When Ir-193 Mossbauer data on SrRuIrGe₂ in I4̄m2 is calculated with r2SCAN, the Ir isomer shift relative to Ir metal is -0.54 mm/s.